Simulation summary

crystal	space group	theory	calculated least direct gap [eV]
SnCa₄O₅	P2₁/m	DFT (r2SCAN)	1.89
BaNiTeO6	P312	r²SCAN+U	1.89